[HSE06] TlAgGeF6 (P312), (0001)-plane biaxial strain: -1.5%: calculated band gap = 5.01 eV
[M05-2X] ordered Sc0.2Ga0.8N (I4/m): calculated band gap = 6.05 eV
[HSE03] RuGa2 (Fddd), at 3 GPa: calculated band gap = 0.45 eV [expt.: RuGa2 (Fddd) at ambient pressure: optical gap = 0.85 eV (298 K)]
[HSE06] In6AlAs6Sb (R3m): calculated band gap = 0.00 eV
[r2SCAN] ZnPd2MgLa (I-4m2), lattice fixed to that of SrMgPd2Zn: calculated band gap = 0.00 eV
[HSE06] BaSr2In3Sn3H3 (R3): calculated band gap = 0.84 eV
[DD-r²SCANH] ScAlN2 (P4/mmm), +1.6% biaxial strain in the (001) plane, other dimensions held: calculated band gap = 1.91 eV
[HSE06] AuAg2RbS2 (C2/m): calculated band gap = 2.56 eV